GGA-PBEsol gives CdHg2ZnTe4 in R3m (lattice parameters set to PbHg2ZnTe4 values) a density of electronic states g(E) within roughly 0.2 eV on either side of the Fermi level of 0.511 states/eV per atom.

optPBE-vdW gives Hf3PO in Cmcm (on the lattice of Hf3PN) a density of electronic states g(E) within roughly 0.2 eV on either side of the Fermi level of 0.541 states/eV per atom.

r²SCAN gives MoW6Al in R-3m a density of electronic states g(E) within roughly 0.2 eV on either side of the Fermi level of 0.485 states/eV per atom, a Voigt–Reuss–Hill shear modulus of 122.8 GPa, a Young's modulus (Voigt–Reuss–Hill average) of 321.8 GPa, a c11 of 460.6 GPa, a c12 of 210.8 GPa and a c13 of 180.7 GPa.

HSE12s gives YAg2Ga2 in I4/mmm (on the lattice of YAg2Si2) a density of electronic states g(E) within roughly 0.2 eV on either side of the Fermi level of 0.443 states/eV per atom.